{"formula": "GaNb4Ge", "sg": "#124", "case": "(101) face, 4.0 Å slab", "xc": "optB88-vdW", "workfunction [eV]": 4.5}
{"formula": "Y2IrNi", "sg": "Amm2", "case": "(010) surface, 7.7 Å film", "xc": "HSE12s", "workfunction [eV]": 3.2}
{"formula": "VOF (vanadium(III) oxyfluoride)", "sg": "#92", "case": "(001) face, 6.1 Å slab", "xc": "WC", "remark": "doubtful", "workfunction [eV]": 3.9}
{"formula": "VTiSi4", "sg": "#12", "case": "(001) face, 14.2 Å slab", "xc": "DFT (LDA)", "workfunction [eV]": 4.5}
{"formula": "ordered Mg0.8Zn0.2In", "sg": "#123", "case": "(101) face, 9.4 Å slab", "xc": "DFT (r2SCAN)", "workfunction [eV]": 3.9}
{"formula": "WTa2", "sg": "#164", "case": "(0001) face, 8.5 Å slab", "xc": "DFT (PBEsol)", "workfunction [eV]": 3.9}
{"formula": "InAu2", "sg": "#36", "case": "(100) face, 4.4 Å slab", "xc": "DFT (PBEsol)", "remark": "doubtful: the cells may differ in a second way, such as a distortion that only some of them made, so their differences needn't come from the stated change", "workfunction [eV]": 4.4}
{"formula": "Sc6C2Bi3", "sg": "#139", "case": "(101) face, 8.7 Å slab", "xc": "DFT (LDA)", "workfunction [eV]": 3.6}
{"formula": "NiSb2 (nickel diantimonide)", "sg": "#205", "case": "(001) face, 12.4 Å slab", "xc": "DFT (LDA)", "workfunction [eV]": 4.2}
{"formula": "AuRh2Mg8", "sg": "#12", "case": "(001) face, 18.5 Å slab", "xc": "r²SCAN+SOC", "workfunction [eV]": 3.6}
{"formula": "Co2SnGe", "sg": "P21/c", "case": "(001) surface, 10.7 Å film", "xc": "DFT (PBEsol)", "workfunction [eV]": 4.4}
{"formula": "Au2MgSrGe2", "sg": "#164", "case": "(11-20) face, 11.1 Å slab", "xc": "DFT (LDA)", "workfunction [eV]": 4.1}
{"formula": "Heusler AlNi2Sc", "case": "(110) face, 4.2 Å slab", "xc": "DFT (PBEsol)", "workfunction [eV]": 3.6}
{"formula": "Zn9Sc2Ca", "sg": "#12", "case": "(100) face, 12.8 Å slab", "xc": "r²SCAN+D3(BJ)", "workfunction [eV]": 3.9}
{"formula": "CaSr6Ba2", "sg": "#12", "case": "(100) face, 12.6 Å slab", "xc": "hybrid DFT (HSE06)", "workfunction [eV]": 2.4}
{"formula": "ordered Sr2.5Ca0.5Zn2", "sg": "#123", "case": "(110) face, 8.2 Å slab", "xc": "DFT (PBEsol)", "workfunction [eV]": 2.8}